ScZnRhO4 (Imma) by HSE06 hybrid DFT → calculated lowest direct band-gap energy E_dir 2.651 eV
BeCdHgTe₃ (beryllium cadmium mercury telluride) (P3m1) by GGA-PBEsol → electron effective mass 0.05 m₀
CoPt₃O₆ (cobalt platinum oxide) (Cmmm) by r2SCAN meta-GGA (remark: not the ground state) → softest optical mode frequency at q = 0 (negative if unstable) 106.0 cm-1
copper thiophosphate (Pmn2₁) by r2SCAN+D3(BJ) → softest optical mode frequency at q = 0 (negative if unstable) 67.62 cm-1, average high-frequency dielectric constant 8.676, static refractive index n(0) averaged over directions 2.946